Computed values

Crystal & Space group & System & Functional & Remark & Highest zone-center phonon [cm⁻¹] \\
\hline
CaZn2SeO6 & R3 & - & r2SCAN & without LO-TO splitting & 720 \\
chalcopyrite CdSnAs2 & I-42d & - & PBEsol & without LO-TO splitting & 223 \\
orthorhombic C3 Ge1 Si4 & No. 25 & at 3 GPa & PBEsol & without LO-TO splitting & 816 \\
Cd3ZnTe4 & Amm2 & +3% uniaxial strain along [100], other dimensions held & bond-order (force field) & without LO-TO splitting & 213 \\
orthorhombic cesium lead bromide & - & - & HSE06 & without LO-TO splitting & 146 \\
rhombohedral Bi1 Cd2 O6 Y1 & No. 146 & - & HSE06 & without LO-TO splitting & 654 \\
trigonal Ca1 Cu2 Sc1 Sn2 & No. 164 & - & r2SCAN & without LO-TO splitting & 227 \\
wurtzite-kesterite Ag$_2$ZnSiS$_4$ & - & -3% uniaxial strain along [001], other dimensions held & HSE06 & without LO-TO splitting & 541 \\
PtPdNi2Si2 & P4mm & - & HSE06 & without LO-TO splitting & 451 \\
NiAs-type SnCu & - & - & r2SCAN & without LO-TO splitting & 230 \\
rhombohedral F4 H1 Li5 & No. 166 & +1% biaxial strain in the (0001) plane & PBEsol & without LO-TO splitting & 1071 \\
BaAu2GaGe & I-4m2 & -2.25% biaxial strain in the (110) plane & r2SCAN & without LO-TO splitting & 173 \\